BEEF-vdW predicts that Mn<sub>8</sub>In in I4/mmm, #139 (remark: doubtful: it includes the strain energy of another functional's geometry) has an E<sub>form</sub> of 0.2 eV per atom.
BEEF-vdW predicts that tantalum incorporated on the molybdenum sublattice (TaMo) in a sheet of MgTeMoO<sub>6</sub> (1 in 4) has an ionisation energy of 7.9 eV.